Cd1 Na2 Sb2 Sr1 (Pmc2_1, #26), neutral Cd on the Sr site (CdSr), 24-atom simulation cell, with respect to the elemental phases
functional: DFT-PBEsol
defect formation enthalpy ΔHf: 2.57 eV

Ba4 In2 S5 Te2 (P4/mbm, #127), neutral S on the Te site (STe), 26-atom simulation cell, with respect to the elemental phases
functional: DFT (LDA)
remark: doubtful: it includes the strain energy of another functional's geometry
defect formation enthalpy ΔHf: -0.26 eV

Fe2 Ta1 (Fd-3m, #227), neutral Fe on the Ta site (FeTa), iron-rich, 24 atoms/cell
functional: DFT-PBEsol
defect formation enthalpy ΔHf: 0.20 eV

Hg6SeTe5 (P3m1), neutral Hg vacancy (site 2 of 6), 36-atom cell, from the pure elements
functional: DFT-PBEsol
defect formation enthalpy ΔHf: 1.44 eV

In1 K1 Te2 (I4/mcm, #140), neutral K on the In site (KIn), 32-atom simulation cell, with respect to the elemental phases
functional: DFT (r2SCAN)
defect formation enthalpy ΔHf: 1.48 eV

Ga1 Sb3 Se4 Te2, neutral vacant Sb site (VSb) (site 2 of 3) in a sheet, 20-atom simulation cell, with respect to the elemental phases
functional: r2SCAN+D3(BJ)
remark: doubtful: it includes the strain energy of another functional's geometry
defect formation enthalpy ΔHf: 1.21 eV

Mg1 O2 Zn1 (P3m1, #156), neutral vacant Zn site (VZn) (site 1 of 2), 32-atom simulation cell, with respect to the elemental phases
functional: SevenNet-l3i5 (machine-learned potential)
defect formation enthalpy ΔHf: 5.42 eV

Co3Fe (Pm-3m), neutral Fe-on-Co antisite, 32-atom cell, Co-rich
functional: MACE-MPA-0 (machine-learned potential)
defect formation enthalpy ΔHf: -0.03 eV

As1 In6 P5 (C222, #21), neutral vacant In site (VIn) (next to 4 P), 24-atom simulation cell, with respect to the elemental phases
functional: DFT-PBEsol
remark: doubtful
defect formation enthalpy ΔHf: 4.15 eV

Al4 As1 P3 (P-4m2, #115), neutral vacant As site (VAs), in-plane strain: +1.5% biaxial, plane: (001), cell size: 32 atoms, μi = μi(pure element)
functional: DFT (LDA)
remark: doubtful: it includes the strain energy of another functional's geometry
defect formation enthalpy ΔHf: 4.36 eV

WMoN2 (P3m1), neutral Mo vacancy, 36-atom cell, from the pure elements
functional: DFT-PBEsol
defect formation enthalpy ΔHf: 1.96 eV

C4 Nb1 Ta2 V1 (Pmm2, #25), neutral vacant vanadium site (Va(V)), 32-atom simulation cell, with respect to the elemental phases
functional: rev-vdW-DF2
remark: doubtful: it includes the strain energy of another functional's geometry
defect formation enthalpy ΔHf: 4.20 eV

Nb1 S4 Sn1 (P2/m, #10), neutral vacant Sn site (VSn), 24-atom simulation cell, with respect to the elemental phases
functional: r2SCAN+rVV10
remark: doubtful: it includes the strain energy of another functional's geometry
defect formation enthalpy ΔHf: 1.91 eV

Ti2BSn (P63/mmc), neutral B vacancy, 32-atom cell, from the pure elements
functional: SCAN
remark: doubtful: it includes the strain energy of another functional's geometry
defect formation enthalpy ΔHf: 2.05 eV

Cr1 Mo1 Te4 (P-6m2, #187), neutral vacant Te site (VTe) (next to 3 Cr), 24-atom simulation cell, with respect to the elemental phases
functional: DFT (r2SCAN)
remark: doubtful: it includes the strain energy of another functional's geometry
defect formation enthalpy ΔHf: 0.17 eV

I1 Li1 O3 (P6_3, #173), neutral F interstitial defect (F(i)), 30-atom simulation cell, with respect to the elemental phases
functional: SevenNet-l3i5 (machine-learned potential)
defect formation enthalpy ΔHf: -0.44 eV

S3 Se1 Sn2, neutral vacant Se site (VSe) in a sheet, 36-atom simulation cell, with respect to the elemental phases
functional: PET-OMAD-S (machine-learned potential)
defect formation enthalpy ΔHf: 1.44 eV

hexagonal WC (P-6m2, #187), neutral C self-interstitial (C(i)), W-rich chemical potentials, 36 atoms per supercell, biaxial ε∥ = +0.5% in (0001)
functional: PET-MAD-S 1.6 (machine-learned potential)
defect formation enthalpy ΔHf: 5.65 eV

Al1 In2 N6 Sc3 (P4mm, #99), neutral vacant In site (VIn) (site 2 of 2), 48-atom simulation cell, with respect to the elemental phases
functional: vdW-DF2
remark: doubtful: it includes the strain energy of another functional's geometry
defect formation enthalpy ΔHf: 2.17 eV

Mo1 N2 Ti1 (P-6m2, #187), neutral vacant N site (VN), 36-atom simulation cell, with respect to the elemental phases
functional: PET-OMat-S (machine-learned potential)
defect formation enthalpy ΔHf: 2.68 eV

Hf3TiO8 (Fmm2), neutral Ti interstitial, 24-atom cell, from the pure elements
functional: MACE-MPA-0 (machine-learned potential)
defect formation enthalpy ΔHf: 1.89 eV

Mo1 Pt1 Te4 (P-6m2, #187), neutral vacant Te site (VTe) (next to 3 Mo), 24-atom simulation cell, with respect to the elemental phases
functional: rev-vdW-DF2
defect formation enthalpy ΔHf: 3.21 eV

wurtzite MgO, neutral Mg self-interstitial (Mg(i)), magnesium-rich, 36 atoms/cell
functional: DFT-PBEsol
defect formation enthalpy ΔHf: 4.62 eV

Ge1 Sb2 Te4, neutral vacant Te site (VTe) (next to 6 Sb) in a sheet, 28-atom simulation cell, with respect to the elemental phases
functional: DFT (r2SCAN)
remark: doubtful: it includes the strain energy of another functional's geometry
defect formation enthalpy ΔHf: 1.61 eV

Cd1 Hg1 S8 Zn6 (P3m1, #156), neutral vacant S site (VS) (site 4 of 8), 48-atom simulation cell, with respect to the elemental phases
functional: DFT-PBEsol
defect formation enthalpy ΔHf: 3.74 eV

InGaPAs (P1), neutral As vacancy (site 3 of 3), 24-atom cell, from the pure elements
functional: DFT-PBEsol
remark: doubtful
defect formation enthalpy ΔHf: 2.18 eV

C1 N2 Ti3 (P-3m1, #164), neutral vacant N site (VN), 24-atom simulation cell, with respect to the elemental phases
functional: r2SCAN+D3(BJ)
defect formation enthalpy ΔHf: 3.26 eV

Hg2 K1 (Imma, #74), neutral vacant K site (VK), potassium-rich, 24 atoms/cell
functional: DFT (r2SCAN)
defect formation enthalpy ΔHf: 1.29 eV

A15 Nb3Pb, neutral H interstitial defect (H(i)), lead-rich, 32 atoms/cell
functional: MACE-MPA-0 (machine-learned potential)
defect formation enthalpy ΔHf: -0.13 eV

Li1 Na1 Nb2 O6 (R3, #146), neutral vacant O site (VO) (3-fold site), 40-atom simulation cell, with respect to the elemental phases
functional: DFT-PBEsol
defect formation enthalpy ΔHf: 5.92 eV

AuCu3-type LaSn3, neutral vacant Sn site (VSn), lanthanum-rich, 32 atoms/cell
functional: DFT-PBEsol
defect formation enthalpy ΔHf: 0.04 eV

Br1 Hf1 N1 (Pmmn, #59), neutral vacant Hf site (VHf), 24-atom simulation cell, with respect to the elemental phases
functional: DFT (LDA)
remark: doubtful: it includes the strain energy of another functional's geometry
defect formation enthalpy ΔHf: 13.15 eV